{"formula": "BaLaNO", "sg": "#160", "case": "+1.5% equibiaxial strain in (10-10)", "xc": "AM05", "average volume per atom [Å³ per atom]": 19.9}
{"formula": "TiCu2Ir", "sg": "#225", "xc": "r2SCAN-L", "D(E) averaged from about 0.2 eV below to about 0.2 eV above EF [states/eV per atom]": 1.477, "average electron speed at the Fermi level [10⁵ m/s]": 2.103}
{"formula": "NiGaO3", "sg": "#194", "case": "+1% equibiaxial strain in (11-20)", "xc": "GGA-PBEsol", "frequency of the lowest Γ-point optical mode (negative values denote imaginary frequencies) [cm⁻¹]": 85.24}
{"formula": "TaInS2", "sg": "#187", "xc": "GGA-PBEsol", "average volume per atom [Å³ per atom]": 20.3}
{"formula": "ZrVSe2Te2", "sg": "#10", "case": "lattice fixed to that of ZrHfSe2Te2", "xc": "r2SCAN+rVV10", "average nearest-neighbor distance [Å]": 2.685, "average V-site bond length (6 nearest neighbors) [Å]": 2.725}
{"formula": "Ag2SiS3", "sg": "#14", "xc": "HSE", "calculated band gap [eV]": 2.59}
{"formula": "HfAu", "sg": "#129", "xc": "r²SCAN", "remark": "doubtful", "average nearest-neighbor distance [Å]": 2.846}
{"formula": "Ta4AsP7", "sg": "#1", "xc": "MACE-MPA-0 (machine-learned potential)", "shear sound speed (polycrystalline) [km s⁻¹]": 2.949, "Debye temperature ΘD from the average sound velocity [K]": 386.7}